Calculated properties

Calculations on cubic NaLi2Ga (Fm-3m, no. 225) with r2SCAN meta-GGA yield a ratio of the second-largest to the largest principal plasma energy of 1, a flat-surface solar absorptance of 28 %, a T_vis (daylight, 10 nm thick film) of 68 %, a plasmonic FOM (−Re ε/Im ε) at 633 nm of 2.72, a R at 633 nm of 79 % and a reflectance difference between polarizations at 633 nm of 0 points.

Calculations on cubic Ca4MgIr (F-43m, no. 216) with r2SCAN meta-GGA yield a ratio of the second-largest to the largest principal plasma energy of 1, a flat-surface solar absorptance of 37 %, a T_vis (daylight, 10 nm thick film) of 39 %, a plasmonic FOM (−Re ε/Im ε) at 633 nm of 0.50, a R at 633 nm of 57 % and a reflectance difference between polarizations at 633 nm of 0 points.

Calculations on rhombohedral SrNi12B6 (R-3m, no. 166) with r2SCAN meta-GGA yield a ratio of the second-largest to the largest principal plasma energy of 1, a flat-surface solar absorptance of 40 %, a T_vis (daylight, 10 nm thick film) of 28 %, a plasmonic FOM (−Re ε/Im ε) at 633 nm of 0.32, a R at 633 nm of 60 % and a reflectance difference between polarizations at 633 nm of 0 points.

With r2SCAN meta-GGA, we obtain for tetragonal Pt2Cu5Be5 (P4/nmm, no. 129) a ratio of the second-largest to the largest principal plasma energy of 1, a flat-surface solar absorptance of 17 %, a T_vis (daylight, 10 nm thick film) of 46 %, a plasmonic FOM (−Re ε/Im ε) at 532 nm of 1.77, a R at 532 nm of 75 % and a reflectance difference between polarizations at 532 nm of 2 points.

With r2SCAN meta-GGA, we obtain for hexagonal Ca3Y2As3 (P63/mcm, no. 193) a ratio of the second-largest to the largest principal plasma energy of 0.55, a flat-surface solar absorptance of 64 %, a T_vis (daylight, 10 nm thick film) of 40 %, a plasmonic FOM (−Re ε/Im ε) at 555 nm of 0.00, a R at 555 nm of 36 % and a reflectance difference between polarizations at 555 nm of 1 points.

With r2SCAN meta-GGA, we obtain for rhombohedral Li2BaEr4Te6 (R3m, no. 160) a ratio of the second-largest to the largest principal plasma energy of 1, a flat-surface solar absorptance of 56 %, a T_vis (daylight, 10 nm thick film) of 78 %, a plasmonic FOM (−Re ε/Im ε) at 633 nm of 0.00, a R at 633 nm of 22 % and a reflectance difference between polarizations at 633 nm of 9 points.

With r2SCAN meta-GGA, we obtain for AcTiO3 (Pm-3m) a ratio of the second-largest to the largest principal plasma energy of 1, a flat-surface solar absorptance of 56 %, a T_vis (daylight, 10 nm thick film) of 95 %, a plasmonic FOM (−Re ε/Im ε) at 633 nm of 0.63 and a R at 633 nm of 36 %.

With r2SCAN meta-GGA, we obtain for orthorhombic Mg2Ga (Pnma, no. 62) a ratio of the second-largest to the largest principal plasma energy of 0.85, a flat-surface solar absorptance of 24 %, a T_vis (daylight, 10 nm thick film) of 12 %, a plasmonic FOM (−Re ε/Im ε) at 300 nm of 2.63, a R at 300 nm of 81 % and a reflectance difference between polarizations at 300 nm of 3 points.

Calculations on tetragonal KCu2Se2 (I4/mmm, no. 139) with r2SCAN+rVV10 yield a ratio of the second-largest to the largest principal plasma energy of 1, a flat-surface solar absorptance of 67 %, a T_vis (daylight, 10 nm thick film) of 77 %, a plasmonic FOM (−Re ε/Im ε) at 633 nm of 0.00 and a reflectance difference between polarizations at 633 nm of 5 points.

With r2SCAN meta-GGA, we obtain for triclinic Zr4Mo (P-1, no. 2) a ratio of the second-largest to the largest principal plasma energy of 0.93, a flat-surface solar absorptance of 36 %, a T_vis (daylight, 10 nm thick film) of 23 %, a plasmonic FOM (−Re ε/Im ε) at 633 nm of 0.19, a R at 633 nm of 58 % and a reflectance difference between polarizations at 633 nm of 6 points.

Calculations on LiIr2Al4 (R-3m) with r2SCAN meta-GGA yield a ratio of the second-largest to the largest principal plasma energy of 1, a flat-surface solar absorptance of 31 %, a T_vis (daylight, 10 nm thick film) of 43 %, a plasmonic FOM (−Re ε/Im ε) at 800 nm of 1.18, a R at 800 nm of 78 % and a reflectance difference between polarizations at 800 nm of 9 points.

With r2SCAN meta-GGA, we obtain for tetragonal NbV2O3 (P4/mmm, no. 123) a ratio of the second-largest to the largest principal plasma energy of 1, a flat-surface solar absorptance of 48 %, a T_vis (daylight, 10 nm thick film) of 26 %, a plasmonic FOM (−Re ε/Im ε) at 633 nm of 0.00, a R at 633 nm of 51 % and a reflectance difference between polarizations at 633 nm of 6 points.

Calculations on cubic Sm4MgRh (F-43m, no. 216) with r2SCAN meta-GGA yield a ratio of the second-largest to the largest principal plasma energy of 1, a flat-surface solar absorptance of 40 %, a T_vis (daylight, 10 nm thick film) of 22 %, a plasmonic FOM (−Re ε/Im ε) at 633 nm of 0.02, a R at 633 nm of 56 % and a reflectance difference between polarizations at 633 nm of 0 points.

With r2SCAN+rVV10, we obtain for tetragonal Ge5AsTe4 (I4/mmm, no. 139) a ratio of the second-largest to the largest principal plasma energy of 1, a flat-surface solar absorptance of 25 %, a T_vis (daylight, 200 nm thick film) of 0.00 %, a plasmonic FOM (−Re ε/Im ε) at 555 nm of 0.87, a R at 555 nm of 78 % and a reflectance difference between polarizations at 555 nm of 4 points.

Calculations on tetragonal MgPd4Al3 (I4/mmm, no. 139) with r2SCAN meta-GGA yield a ratio of the second-largest to the largest principal plasma energy of 1, a flat-surface solar absorptance of 24 %, a T_vis (daylight, 10 nm thick film) of 68 %, a plasmonic FOM (−Re ε/Im ε) at 800 nm of 7.41, a R at 800 nm of 95 % and a reflectance difference between polarizations at 800 nm of 0 points.

Calculations on Mg4TlPb3 (Im-3m) with r2SCAN meta-GGA yield a ratio of the second-largest to the largest principal plasma energy of 1, a flat-surface solar absorptance of 17 %, a T_vis (daylight, 10 nm thick film) of 48 %, a plasmonic FOM (−Re ε/Im ε) at 800 nm of 3.63, a R at 800 nm of 92 % and a reflectance difference between polarizations at 800 nm of 0 points.

With r2SCAN meta-GGA, we obtain for orthorhombic Sm11Rh4Hg9 (Cmmm, no. 65) a ratio of the second-largest to the largest principal plasma energy of 0.61, a flat-surface solar absorptance of 41 %, a T_vis (daylight, 10 nm thick film) of 27 %, a plasmonic FOM (−Re ε/Im ε) at 633 nm of 0.08, a R at 633 nm of 53 % and a reflectance difference between polarizations at 633 nm of 5 points.

With r2SCAN meta-GGA, we obtain for BaAg3 (Pmma) a ratio of the second-largest to the largest principal plasma energy of 0.81, a flat-surface solar absorptance of 33 %, a plasmonic FOM (−Re ε/Im ε) at 1064 nm of 0.53, a R at 1064 nm of 72 % and a reflectance difference between polarizations at 1064 nm of 10 points.

With r2SCAN meta-GGA, we obtain for cubic La4BiTe3 (Pm-3m, no. 221) a ratio of the second-largest to the largest principal plasma energy of 1, a flat-surface solar absorptance of 60 %, a T_vis (daylight, 10 nm thick film) of 61 %, a plasmonic FOM (−Re ε/Im ε) at 633 nm of 0.00, a R at 633 nm of 25 % and a reflectance difference between polarizations at 633 nm of 0 points.

Calculations on cubic Li2PtIn (F-43m, no. 216) with r2SCAN meta-GGA yield a ratio of the second-largest to the largest principal plasma energy of 1, a flat-surface solar absorptance of 22 %, a T_vis (daylight, 10 nm thick film) of 50 %, a plasmonic FOM (−Re ε/Im ε) at 633 nm of 2.26, a R at 633 nm of 81 % and a reflectance difference between polarizations at 633 nm of 0 points.

With r2SCAN meta-GGA, we obtain for cubic VRe (Pm-3m, no. 221) a ratio of the second-largest to the largest principal plasma energy of 1, a flat-surface solar absorptance of 38 %, a T_vis (daylight, 10 nm thick film) of 16 %, a plasmonic FOM (−Re ε/Im ε) at 633 nm of 0.00, a R at 633 nm of 53 % and a reflectance difference between polarizations at 633 nm of 0 points.

With r2SCAN meta-GGA, we obtain for rhombohedral LaNiO3 (R-3c, no. 167) a ratio of the second-largest to the largest principal plasma energy of 0.98, a flat-surface solar absorptance of 69 %, a T_vis (daylight, 200 nm thick film) of 0.00 %, a plasmonic FOM (−Re ε/Im ε) at 555 nm of 0.00, a R at 555 nm of 24 % and a reflectance difference between polarizations at 555 nm of 2 points.

With r2SCAN+rVV10, we obtain for Sr2LaSi5 (Cmcm) a ratio of the second-largest to the largest principal plasma energy of 0.45, a flat-surface solar absorptance of 45 %, a T_vis (daylight, 10 nm thick film) of 53 %, a plasmonic FOM (−Re ε/Im ε) at 633 nm of 0.38, a R at 633 nm of 48 % and a reflectance difference between polarizations at 633 nm of 26 points.

Calculations on tetragonal CaLaY2Te4 (P4/mmm, no. 123) with r2SCAN+rVV10 yield a ratio of the second-largest to the largest principal plasma energy of 1, a flat-surface solar absorptance of 54 %, a T_vis (daylight, 200 nm thick film) of 8 %, a plasmonic FOM (−Re ε/Im ε) at 555 nm of 0.00, a R at 555 nm of 8 % and a reflectance difference between polarizations at 555 nm of 2 points.

With r2SCAN meta-GGA, we obtain for Rh2Ir (P63/mmc) a ratio of the second-largest to the largest principal plasma energy of 1, a flat-surface solar absorptance of 19 %, a T_vis (daylight, 10 nm thick film) of 10 %, a plasmonic FOM (−Re ε/Im ε) at 633 nm of 0.95, a R at 633 nm of 79 % and a reflectance difference between polarizations at 633 nm of 7 points.

With r2SCAN meta-GGA, we obtain for orthorhombic Ca2Al3 (Cmcm, no. 63) a ratio of the second-largest to the largest principal plasma energy of 0.64, a flat-surface solar absorptance of 39 %, a plasmonic FOM (−Re ε/Im ε) at 1064 nm of 0.11, a R at 1064 nm of 58 % and a reflectance difference between polarizations at 1064 nm of 48 points.

Calculations on trigonal ZnAl5As6 (P31m, no. 157) with r2SCAN meta-GGA yield a ratio of the second-largest to the largest principal plasma energy of 1, a flat-surface solar absorptance of 74 %, a T_vis (daylight, 200 nm thick film) of 38 %, a plasmonic FOM (−Re ε/Im ε) at 555 nm of 0.00, a R at 555 nm of 20 % and a reflectance difference between polarizations at 555 nm of 6 points.

With r2SCAN meta-GGA, we obtain for tetragonal Mo3Si4 (I4/mmm, no. 139) a ratio of the second-largest to the largest principal plasma energy of 1, a flat-surface solar absorptance of 49 %, a T_vis (daylight, 200 nm thick film) of 0.00 %, a plasmonic FOM (−Re ε/Im ε) at 555 nm of 0.00, a R at 555 nm of 47 % and a reflectance difference between polarizations at 555 nm of 2 points.

With r2SCAN+rVV10, we obtain for TeSe (C2/m) a ratio of the second-largest to the largest principal plasma energy of 0.76, a flat-surface solar absorptance of 15 %, a T_vis (daylight, 10 nm thick film) of 17 %, a plasmonic FOM (−Re ε/Im ε) at 633 nm of 1.97, a R at 633 nm of 87 % and a reflectance difference between polarizations at 633 nm of 8 points.

With r2SCAN meta-GGA, we obtain for orthorhombic Ru7IrO16 (Immm, no. 71) a ratio of the second-largest to the largest principal plasma energy of 1, a flat-surface solar absorptance of 57 %, a T_vis (daylight, 10 nm thick film) of 59 %, a plasmonic FOM (−Re ε/Im ε) at 633 nm of 0.18, a R at 633 nm of 45 % and a reflectance difference between polarizations at 633 nm of 10 points.

With r2SCAN meta-GGA, we obtain for Na3Pd (Pnma) a ratio of the second-largest to the largest principal plasma energy of 0.94, a flat-surface solar absorptance of 30 %, a T_vis (daylight, 10 nm thick film) of 53 %, a plasmonic FOM (−Re ε/Im ε) at 633 nm of 1.04, a R at 633 nm of 65 % and a reflectance difference between polarizations at 633 nm of 5 points.

With r2SCAN+rVV10, we obtain for trigonal MgZr2N3 (P-3m1, no. 164) a ratio of the second-largest to the largest principal plasma energy of 1, a flat-surface solar absorptance of 57 %, a T_vis (daylight, 10 nm thick film) of 67 %, a plasmonic FOM (−Re ε/Im ε) at 1064 nm of 0.48, a R at 1064 nm of 71 % and a reflectance difference between polarizations at 1064 nm of 52 points.